* Hf2TeSe [Imma]: rVV10 bulk modulus 46 GPa